First-principles data

wurtzite-stannite copper zinc germanium sulfide (Pmn2_1, no. 31); r²SCAN+rVV10 with independent particles and HSE06's gap, where absorption reaches 1 per μm; E(α = 1 μm⁻¹) 1.99 eV
SrV4O10 (P-1, no. 2), gap: own, wavelength: 633, thickness: 200; r²SCAN+U with independent particles and r²SCAN+U's gap, where absorption reaches 1 per μm (remark: by direct transitions alone, 0.03 eV above the indirect gap); E(α = 1 μm⁻¹) 1.24 eV
FeV2O6 (C2/c, no. 15); r²SCAN+U with independent particles and r²SCAN+U's gap, where absorption reaches 1 per μm (remark: by direct transitions alone, 0.06 eV above the indirect gap); E(α = 1 μm⁻¹) 1.36 eV
Sr2TmNbO6 (Imm2, no. 44), gap: HSE06, wavelength: 193, thickness: 500; r²SCAN with independent particles and HSE06's gap, where absorption reaches 1 per μm (remark: 0.36 eV above the gap); E(α = 1 μm⁻¹) 4.90 eV
LuZn3P3 (P6_3/mmc, no. 194), gap: HSE06, wavelength: 589, thickness: 500; r²SCAN with independent particles and HSE06's gap, where absorption reaches 1 per μm (remark: by direct transitions alone, 1.30 eV above the indirect gap); E(α = 1 μm⁻¹) 2.29 eV
As2Te2S (R-3m, no. 166); an independent-particle absorption spectrum (r²SCAN+rVV10, shifted to G0W0's gap) (remark: by direct transitions alone, 0.18 eV above the indirect gap); E(α = 1 μm⁻¹) 1.11 eV
In2AsP (P-4m2, no. 115); an independent-particle absorption spectrum (r²SCAN+rVV10, shifted to HSE06's gap); E(α = 1 μm⁻¹) 0.95 eV; IPA birefringence Δn(0) in the static limit 0.003; spread of the absorption onset energy E_onset between polarisations 0.02 eV; independent-particle refractive index in the long-wavelength limit 3.21; electronic contribution to the relative permittivity at the independent-particle level 10.31; theoretical maximum solar cell efficiency for a film 50 nm thick 11.2 %
LiMgBN2 (I-4m2, no. 119), gap: own, wavelength: 589, thickness: 500; r²SCAN with independent particles and r²SCANh's gap, where absorption reaches 1 per μm (remark: by direct transitions alone, 1.05 eV above the indirect gap); E(α = 1 μm⁻¹) 4.72 eV
Mg3Ru2O9 (P-1, no. 2); r²SCAN with independent particles and HSE06's gap, where absorption reaches 1 per μm; E(α = 1 μm⁻¹) 1.71 eV
Cu2CoB2O6 (P21/c); r²SCAN+U with independent particles and r²SCAN+U's gap, where absorption reaches 1 per μm; E(α = 1 μm⁻¹) 1.93 eV
Cu2ZnSiSe4 (Pmn21), gap: own, wavelength: 589, thickness: 500; r²SCAN with independent particles and r²SCANh's gap, where absorption reaches 1 per μm; E(α = 1 μm⁻¹) 1.86 eV
SiSe2 (Fdd2), gap: HSE06, wavelength: 589, thickness: 500; r²SCAN with independent particles and HSE06's gap, where absorption reaches 1 per μm (remark: by direct transitions alone, 0.19 eV above the indirect gap); E(α = 1 μm⁻¹) 3.34 eV
CuAu-ordered GaAlAs2; r²SCAN with independent particles and HSE06's gap, where absorption reaches 1 per μm (remark: by direct transitions alone, 0.11 eV above the indirect gap); E(α = 1 μm⁻¹) 1.96 eV
KScGe2O6 (C2/c, no. 15); r²SCAN with independent particles and HSE06's gap, where absorption reaches 1 per μm (remark: by direct transitions alone, 0.34 eV above the indirect gap); E(α = 1 μm⁻¹) 5.95 eV
RbPbIO6 (P312); r²SCAN with independent particles and HSE06's gap, where absorption reaches 1 per μm (remark: by direct transitions alone, 0.85 eV above the indirect gap); E(α = 1 μm⁻¹) 4.04 eV
ScAlN2 (Pna2_1, no. 33); r²SCAN with independent particles and HSE06's gap, where absorption reaches 1 per μm; E(α = 1 μm⁻¹) 4.52 eV
SrCaYBiO6 (P-1); r²SCAN with independent particles and HSE06's gap, where absorption reaches 1 per μm (remark: by direct transitions alone, 0.35 eV above the indirect gap); E(α = 1 μm⁻¹) 4.17 eV
BGGSe (P1, no. 1); r²SCAN with independent particles and HSE06's gap, where absorption reaches 1 per μm; E(α = 1 μm⁻¹) 2.97 eV
Sr3Ru2O9 (P-1, no. 2); r²SCAN with independent particles and HSE06's gap, where absorption reaches 1 per μm (remark: by direct transitions alone, 0.03 eV above the indirect gap); E(α = 1 μm⁻¹) 1.79 eV
ZnCo3Fe8O16 (P-4m2, no. 115); r²SCAN+U with independent particles and r²SCAN+U's gap, where absorption reaches 1 per μm (remark: by direct transitions alone, 1.27 eV above the indirect gap); E(α = 1 μm⁻¹) 2.25 eV
wolframite-type zinc tungstate, gap: HSE06, wavelength: 589, thickness: 500; r²SCAN with independent particles and HSE06's gap, where absorption reaches 1 per μm (remark: by direct transitions alone, 0.14 eV above the indirect gap); E(α = 1 μm⁻¹) 4.61 eV
Cu2As2O7 (C2/m); r²SCAN+U with independent particles and r²SCAN+U's gap, where absorption reaches 1 per μm (remark: by direct transitions alone, 0.13 eV above the indirect gap); E(α = 1 μm⁻¹) 2.58 eV
indium oxide (Pnma, no. 62); r²SCAN+rVV10 with independent particles and HSE06's gap, where absorption reaches 1 per μm (remark: by direct transitions alone, 0.33 eV above the indirect gap); E(α = 1 μm⁻¹) 2.04 eV
HfV2O6 (Pbcn, no. 60); r²SCAN+U with independent particles and r²SCAN+U's gap, where absorption reaches 1 per μm; E(α = 1 μm⁻¹) 0.98 eV